* Ge5Te7 (space group No. 12), keeping the Ge5Se7 lattice: r²SCAN average nearest-neighbor distance ⟨d_NN⟩ 2.708 angstrom, avg. 1NN shell distance (Te site) 2.752 angstrom
* Ir2FeV (space group No. 47): rSCAN (remark: doubtful) magnetization M 0.70 μ_B/atom
* NbTiPbBaO6 (space group No. 139), pressure: 3 GPa: r²SCAN lattice parameter a 5.668 angstrom, unit cell dimension c 16.03 angstrom, density 7.499 g/cc, average nearest-neighbor distance ⟨d_NN⟩ 2.148 angstrom, shortest O–X distance (X in the first shell) 1.991 angstrom, longest O bond length in the first coordination shell 2.016 angstrom
* SiAl2C (space group No. 166): MACE-MPA-0 (machine-learned potential) softest optical mode frequency at q = 0 (negative if unstable) 25.14 cm^-1
* Ti3Pt2Si4 (space group No. 156): PET-OMat-S (machine-learned potential) volume per atom 16.7 Å³/atom
* CuAgPtCo (space group No. 25), keeping the CoNiAgCu lattice: PBEsol+DMFT largest screened d-shell local moment in the paramagnetic phase 1.215 Bohr magnetons, largest instantaneous d-shell magnetic moment 1.712 Bohr magnetons, mass enhancement m*/m 3.122
* LiBi4Ta3O14 (space group C2/c): MACE-MPA-0 (machine-learned potential) (remark: without LO-TO splitting) ω_max(Γ) 836 cm^-1
* TaS2 (space group No. 205): rVV10 ΔE_f -0.78 eV/atom; vs lab value: TaS2 (phase not stated): formation enthalpy -84.6 kcal/mol (298 K)
* InS (space group No. 58), uniaxial [001] strain of +0.5%: PBEsol+D3(BJ) electron effective mass 0.44 m0; vs lab value: unstrained InS (orthorhombic, Pnnm): electron mass 0.4 m_e
* Bi3Cd4K (space group No. 123): MACE-MPA-0 (machine-learned potential) stiffness matrix element C11 32.94 GPa, stiffness matrix element C12 12.80 GPa, stiffness matrix element C13 22.09 GPa, stiffness matrix element C33 37.97 GPa, stiffness matrix element C44 -0.70 GPa
* Ca2Pd3AgGa4 (space group P-4m2): PET-OMAD-S (machine-learned potential) incompressibility 86 GPa
* B2 IrAl (space group Pm-3m), +1% uniaxial strain along [110]: MS1 strain-induced change in total energy 1.504 meV per atom, σ_uniaxial (tensile > 0) 3.518 GPa
* NbTaO5 (space group No. 6), pressure: 2.5 GPa: PBEsol volume per atom 13.6 Å³/atom
* CoGe2F6 (space group No. 2): r2SCAN+rVV10 maximum spin magnetic moment on a single atom 2.768 Bohr magnetons
* Cs5CuO2Te (space group P4/mmm): PBEsol volume per atom 36.5 Å³/atom
* Bi3NbO7 (space group C2221), +0.8% biaxial strain in the (010) plane: PBEsol volume per atom 14.8 Å³/atom